Computed values

non-crystalline HfO2 with 6.7 surface OH groups per square nanometer, reaction O-H* + Hf(MeCp)2Me(OMe) → O-Hf(MeCp)2Me* + MeOH (Hf(MeCp)2Me(OMe) = methoxo(methyl)bis(methylcyclopentadienyl)hafnium) at a full inhibitor layer of ethanol (bound by EtOH + OH* → C2H5O* + H2O; 5.9 per nm²), cell footprint 1.19 nm², gas pressure set to 10 Pa by transition-state theory on ωB97M-V//r²SCAN+rVV10 (remark: not checked against measurements; a surface atom is drawn up, over an unknown barrier; an unconfirmed saddle; one patch of a glass that a learned potential made; the separated products may be too high; with estimated vibrations) => log10 of the net turnover frequency in s⁻¹ at 150 °C, neglecting competing reactions -28.5, log10 of the net turnover frequency in s⁻¹ at 250 °C, neglecting competing reactions -23.8, log10 of the net turnover frequency in s⁻¹ at 350 °C, neglecting competing reactions -20.7
non-crystalline SiO2 with 4.1 surface OH groups per square nanometer, reaction O-[C3H9Si]* + AlH3(NMe3) → O-AlH2(NMe3)* + [C3H9Si]H (AlH3(NMe3) = trihydrido(trimethylamine)aluminium) at a full inhibitor layer of (dimethylamino)trimethylsilane (bound by SiMe3(NMe2) + H* → SiC3H9* + C2H7N; 2.8 per nm²), less one molecule per cell,, cell footprint 1.45 nm², gas pressure set to 10 Pa by transition-state theory on HSE06-D3(BJ)//r²SCAN+rVV10 (remark: not checked against measurements; from a constrained structure, not a true saddle; one patch of a glass that a learned potential made; the slab has a lower form; with estimated vibrations) => log10(k/s⁻¹) from the adsorbed state at 250 °C 1.3